First-principles data

| compound | symmetry | theory | calculated band gap [eV] | lab value |
|---|---|---|---|---|
| AgCuAl2O4 | P-6m2 | DD-r2SCANH with spin-orbit coupling | 2.8 | - |
| rhombohedral CdSiF₆ | R-3, rhombohedral | G0W0 with spin-orbit coupling | 10.0 | - |
| trigonal V₄SrRaN₈ | P-31m, trigonal | HSE | 2.2 | - |
| tetragonal ZrMgN₂ | I4₁/amd, tetragonal | r2SCANh | 1.6 | - |
| Ba2ThO4 | Pbca | HSE | 4.8 | - |
| monoclinic InBiS₂ | P2₁/m, monoclinic | r2SCANh | 0.4 | - |
| orthorhombic Sn₂ZnO₅ | Cmcm, orthorhombic | r2SCANh | 2.6 | - |
| orthorhombic SbAsS₃ | Pnma, orthorhombic | an optimally tuned hybrid with spin-orbit coupling | 1.9 | SbAsS3 (amorphous): optical gap = 1.93 eV (film, 298 K, indirect allowed Tauc fit, as-prepared, optical transmission) |
| tetragonal MoGa₂O₆ | P4₂/mnm, tetragonal | r2SCAN+U+rVV10 | 1.2 | - |
| Cs2CaCl4 | I4/mmm | HSE | 6.5 | - |
| orthorhombic TiHf₃N₂ | Amm2, orthorhombic | r²SCAN | 0.0 | - |
| orthorhombic GaZnAgS₃ | C222₁, orthorhombic | HSE | 2.4 | - |